Simulation summary

compound	space group	functional	c11 [GPa]	c12 [GPa]	c13 [GPa]	c33 [GPa]	c44 [GPa]
Ni2Al5	I4/mmm, no. 139	SevenNet-0 (machine-learned potential)	152.7	115.1	83.83	101.2	-7.19
ZrTiS2	P4mm, no. 99	PET-OMat-S (machine-learned potential)	178.1	110.6	46.15	100.3	-53.72